According to r2SCAN, Al<sub>3</sub>V (#139) (D022 structure, [110] tensile loading, all other stress components relaxed to zero) has an initial modulus of elasticity of 313 GPa.
At the r2SCAN level, Rh (#225) (tensile loading in the [211] direction, uniaxial stress state) shows an initial modulus of elasticity of 432 GPa.
According to r2SCAN, Ge (P63/mmc) (hexagonal-diamond structure, in tension along [10-10], other stresses relaxed) has an initial modulus of elasticity of 140 GPa.
According to PBEsol, CoFe (#221) (tensile loading in the [100] direction, uniaxial stress state) has an initial modulus of elasticity of 159 GPa.
At the r2SCAN level, Ni<sub>2</sub>Si (#62) (Co<sub>2</sub>Si-type, b < a < c, uniaxial tension along [100], all other stress components relaxed) shows an initial modulus of elasticity of 147 GPa.